compound	system	theory	remark	V_2 − V_1 (mean electrostatic potential at each layer's atoms, layers numbered from the bottom) [mV]	V_3 − V_2 (mean electrostatic potential at each layer's atoms, layers numbered from the bottom) [mV]	V_4 − V_3 (mean electrostatic potential at each layer's atoms, layers numbered from the bottom) [mV]
GaSe 4-layer slab, AbbA/BccB/CaaC/BccB stacking	stacking order: bottom → top, anions: uppercase	rev-vdW-DF2 with spin-orbit coupling	not checked against measurements	-12.4	-25.0	13.6